First-principles data

HSE06 hybrid DFT gives neutral V(In) (site 3 of 4) in CaLa2In9 intermetallic in P4/mmm (24 atoms per supercell) an electronic DOS in a window of about ±0.4 eV centered on the Fermi energy of 0.428 states/eV per atom.